Computed values

Within HSE06+D3(BJ)-ATM, SnSi2GeO8 (No. 6) (remark: doubtful: it includes the strain energy of another functional's geometry) is found to have an energy of mixing ΔE_mix (reference states: SnSi3O8 and SnGe3O8, both in space group P2/m) of 13.00 meV/atom.